Computed values

[r2SCAN+rVV10] hydroxylated rutile SnO2(110) with 4.7 terminal OH and 4.7 bridging OH per nm², reaction O-H* + O-SnBr3* → (O)2SnBr2* + HBr (later ligand exchange; following O-H* + SnBr4 → O-SnBr3* + HBr; the grafted Sn is bonded to one O and one OH of the surface), 1.29 nm² cell (remark: sensitive to the slab's thickness): Sn-O bond length of the newly formed bond in the product = 1.96 angstrom